First-principles data

An In atom (bonded to 6 O at 2.10 to 2.31 Å) in low-density a-InGaZnO$_4$ (ρ = 5.24 g/cm³) (defect-free, quenched sample 3) was studied in r2SCAN meta-GGA (remark: such values missed their lab check, which had only other elements; a learned potential made the glass), where its ¹¹⁵In C_Q equals -154 MHz and its asymmetry parameter η of the electric field gradient tensor equals 0.17.